Computed values

Formula & System & Method & Remark & Result \\
\hline
Si-terminated PtSi(011) surface with one Si atom at 3.1 Å depth replaced by S & crystal axes b, a, c in order of increasing length & BEEF-vdW on rescaled rev-vdW-DF2 geometries & the same calculation in rev-vdW-DF2 missed its lab check on pure metals & energy to replace one silicon atom with sulfur, using gaseous H₂S minus H₂ as the source and solid silicon as the sink 2.14 eV; seg. energy (ref. like site at depth 5.1 Å, negative favors this site) 0.28 eV \\
4-layer stack of InSe in AbbA CaaC AccA CaaC stacking & atomic planes listed from the bottom, A/B/C for anions and a/b/c for cations & HSE06 on r2SCAN+rVV10 geometries & not checked against measurements & energy of the top of the valence band measured from the vacuum level on the upper side, at 0.11 of the distance from Γ to K -5.948 eV; layer-projected weight of the valence band maximum (VBM) on layer 1 from the bottom 16 %; layer-projected weight of the valence band maximum (VBM) on layer 2 from the bottom 37 %; layer-projected weight of the valence band maximum (VBM) on layer 3 from the bottom 34 %; layer-projected weight of the valence band maximum (VBM) on layer 4 from the bottom 14 %; CBM energy at the Γ point referenced to the top-surface vacuum level -4.419 eV \\
amorphous InGaZnO4 & Ga atom (bonded to 5 O; 3.95 Å from the defect) at interstitial H (charge -1; as H on metal; nearest metals Zn at 1.6 Å, Ga at 1.7 Å, Zn at 3.0 Å, Zn at 3.2 Å and Ga at 3.3 Å) & DFT (r2SCAN) & such values missed their lab check; a learned potential made the glass; usually not the lowest form at this charge & nuclear quadrupole coupling constant C_Q of ⁷¹Ga 14.4 MHz; asymmetry ηQ of the quadrupole coupling tensor 0.48 \\
aqueous equilibrium [SiF3(OH)2]⁻ + HF ⇌ [SiF4(OH)(H2O)]⁻ & - & PBE0-D3(BJ)/SMD//B3LYP-D4 with 12 explicit outer waters & not checked against measurements, and ωB97M-V/SMD's mean absolute error on binding constants is 1.8 log units & common logarithm of the reaction equilibrium constant at 25 °C 2.0 \\
clean W(110) & reaction [C6H4N3]H* + HfCl4 → [C6H4N3]HfCl3* + HCl at a full inhibitor layer of benzotriazole (bound by benzotriazole → C6H5N3*; 2.0 per nm²), 1.48 nm² periodic slab model & r2SCAN+rVV10 & not checked against measurements; an unconfirmed saddle & saddle-point energy relative to the isolated reactants 0.09 eV; activation energy from the adsorbed state 1.52 eV \\
coherent V/Co(110) film-substrate system with V strained to an fcc Co substrate & 1 ML & r2SCAN+rVV10 & - & Φ 3.99 eV; d_min between first-ML atoms and substrate Co 2.46 angstrom; average Bader charge of the first-layer atoms 0.62 e; absolute Hirshfeld spin moment per atom of the top layer 1.92 Bohr magnetons; d-band centre of the outermost atomic layer, referenced to the Fermi energy 0.32 eV \\
atomic O adsorbed on amorphous Al2O3 with 7.2 F per nm² & coverage of 0.90 nm⁻² & RPBE-D3//r2SCAN+rVV10 & not checked against measurements; one small patch, and a learned potential made the glass; the surface is metastable, as it has a lower form; a bond of the surface opens & adsorbate binding energy Eb (more negative = stronger binding) -2.07 eV; E_ads (vs. ½ O₂) 0.82 eV \\
amorphous In-Ga-Zn oxide (In:Ga:Zn = 2:2:1) & Ga atom (bonded to 4 O; 3.41 Å from the defect) at interstitial H (charge +1; as a hydroxyl; nearest metals Ga at 2.4 Å, Zn at 2.5 Å, Ga at 2.5 Å, Ga at 2.8 Å and In at 2.9 Å) & HSE06 on r2SCAN geometries & such values missed their lab check; a learned potential made the glass; includes a lasting rearrangement of the glass & nuclear quadrupole coupling constant C_Q of ⁷¹Ga -15.0 MHz \\